Compound; Case; Functional; Quadrupole coupling constant C_Q(²⁷Al) [MHz]; Voronoi atomic spin population ρ [electrons]
AlN; N monovacancy next to a Zr substitutional on Al, charge +1, spin 1/2, about Cs symmetry, nucleus: Al with 4 N at 1.87 to 1.89 Å, 3.18 Å from the atom with the most spin, mean of 2 alike; DD-PBE0 on HSE06 geometries; -3.35; 0.003